{"formula": "CaAu4P2", "sg": "R-3m", "xc": "DFT-r2SCAN", "electronic density of states near the Fermi level (within about 0.2 eV) [states/eV per atom]": 0.152}